DFT results

At the r2SCAN level, an H atom (neighbours Zn at 1.61 Å (which has 3 O), In at 2.13 Å (4 O); nearest O at 2.50 and 2.81 Å) at an O vacancy with one H 2.6 Å away (charge 0; as H on metal; the missing O was bonded to 1 Ga and 3 Zn; the metals nearest to the vacant site are Ga at 2.0 Å, Zn at 2.3 Å, Zn at 2.6 Å, Zn at 2.8 Å and Zn at 3.3 Å) in a-InGaZnO₄ (low density, 5.53 g/cc) (remark: a learned potential made the glass; the structure isn't a minimum in HSE06; it may ionize in a larger cell; this form is never the stable one in HSE06) shows a s contribution to the local spin moment in the PAW sphere of 0.006 electrons.